First-principles data

Compound; Space group; Case; Method; Result
iridium cobalt nickel silicide (IrCoNi₂Si₄); Pm; +3% biaxial strain in the (001) plane; PBEsol; "electronic DOS in a window of about ±0.2 eV centered on the Fermi energy 0.394 states/eV per atom; E_strain 21.36 meV atom⁻¹; direction-averaged in-plane stress σ_ip (positive for tension) 8.867 GPa"
tantalum vanadium nitride (TaVN₂); P-6m2; at 12 GPa; SCAN; electronic DOS in a window of about ±0.2 eV centered on the Fermi energy 0.063 states/eV per atom